First-principles data

Compound; Symmetry; Method; Strongest infrared line [cm-1]; Strongest infrared line's intensity [km/mol]; Total infrared intensity [km/mol]; Highest polar longitudinal frequency [cm-1]
trirutile Cr₂MoO₆; -; r2SCAN+U and HSE06; 593; 4259; 13249; 804
CaCu3Ti4O12; Im-3; r2SCAN and HSE06; 104; 13724; 36786; 784